* gaseous AsCl2(OEt)⁺, doublet, cation of: dichloro(ethoxy)arsine: ωB97X-D3(BJ) (remark: the ion is at best metastable) zero-point energy 2.014 eV
* polar o-phase (Pca21) Hf₀.₅Zr₀.₅O₂ (100) film with 4 layers of metal ions and vacuum on both sides, polar c axis, layer-by-layer Hf/Zr ordering, 2 adsorbed H₂O per face per 26 Å² surface unit cell: r2SCAN on r2SCAN+rVV10 geometries (remark: not checked against measurements) energy relative to the bulk monoclinic (P21/c) phase and free H2O at 0 K 18.0 meV per cation, energy of the crystal that it was cut from relative to the bulk monoclinic (P21/c) phase 54.6 meV per cation
* dissociation of aqueous [SnF₂(OH)₂(H₂O)₂] into H⁺ and [SnF₂(OH)₃(H₂O)]⁻: PBE0-D3(BJ)/SMD//B3LYP-D4 with 12 explicit outer waters (remark: the same calculation in ωB97M-V/SMD missed its lab check; the method's mean absolute error on like measurements is 2.2 log units) pKa at 25 °C 4.0
* WH₃⁻ formation by electron attachment to gas-phase WH₄ with loss of a neutral hydrogen atom: B2GP-PLYP-D3(BJ)//ωB97X-D3(BJ) (remark: not checked against measurements) thermochemical threshold energy at 0 K 2.10 eV
* interstitial O in amorphous Ga-Zn oxide (Ga:Zn = 2:1), charge -1, with O bonded to Ga at 1.85 Å, Ga at 1.98 Å, Ga at 2.10 Å: DFT (r2SCAN) (remark: a learned potential made the glass) Bader charge of that O -1.18 e
* cubic Ag (elemental silver) [No. 225], F at a vacancy trap site: r2SCAN+rVV10 on rescaled r2SCAN geometries (remark: not checked against measurements; it has a very soft mode at the vacancy, so its vibrations are rough) log10 of the vacancies per host atom needed to trap half of the F (100 °C) -21.8, log10 of the vacancies per host atom needed to trap half of the F (400 °C) -13.2, log10 of the vacancies per host atom needed to trap half of the F (800 °C) -9.3
* wurtzite gallium(III) nitride [No. 186], Mn-for-Ga substitution, spin magnetic moments of 3 and 4 μB in charge states +1 and 0, respectively: DD-r2SCAN (remark: such barriers missed their lab check, and real ones can be far lower) Marcus capture barrier (electron capture at charge +1) 1.59 eV, Marcus capture barrier (hole capture at charge 0) 0.06 eV
* gas-phase reaction Al(CH2CHCH2)(N(CH3)2)2 → Al(CH2CHCH2)(N(CH3)2) + N(CH3)2: a collision-limit estimate on ωB97M-V//PBE0-D3(BJ) with Lindemann falloff (remark: not checked against measurements) log10 of an upper bound on the rate constant in s⁻¹ (300 °C, in 100 Pa of N2) -16.2